Computed values

Ge7 Pb3 (space group R3m), lattice fixed to that of Sn<sub>3</sub>Ge<sub>7</sub> by DFT (PBEsol) -> density of states N(E) averaged over approximately E<sub>F</sub> ± 0.2 eV 0.137 states/eV per atom